{"formula": "InMnI3", "sg": "C2/m", "xc": "DFT (PBEsol)", "net magnetization [μB per atom]": 1.00}
{"formula": "SnS2", "case": "nanosheet", "xc": "DFT (r2SCAN)", "valence band maximum below the vacuum level [eV]": 7.12}
{"formula": "Au3SbO6", "sg": "Cmmm", "xc": "r2SCAN+D4", "computed band gap [eV]": 0.00}
{"formula": "GeBi2Se2Te2", "sg": "R-3m", "case": "at a pressure of 2 GPa", "xc": "DFT-LDA", "N(E) within ~0.2 eV of EF [states/eV per atom]": 0.401}